Calculated properties

a-GaZnO (Ga:Zn = 2:1), O atom (neighbours Ga at 1.87 Å (which has 4 O), Ga at 1.87 Å (4 O), Ga at 2.07 Å (3 O); 3.14 Å from the defect) at an O vacancy (charge 0; the missing O was bonded to 3 Ga; nearest metals Ga at 1.4 Å, Ga at 1.5 Å, Ga at 2.8 Å, Ga at 3.4 Å and Ga at 3.6 Å) | LAK ΔSCF on r²SCAN geometries (remark: not checked against measurements; a learned potential made the glass; includes a lasting rearrangement of the glass) | O 1s binding energy relative to the average for oxygen in the defect-free film: -0.04 eV
HfO2 on Al2O3 (both amorphous), O atom (bonded to 3 Al at 1.78 to 1.91 Å; 5.5 Å into the amorphous Al2O3 from the interface) in a stack | r²SCAN ΔSCF on HSE06 geometries (remark: atoms' shifts narrowly missed their lab check; one small model of the interface) | ΔEB(O 1s) referenced to the average line position inside the a-Al2O3 layer: 0.08 eV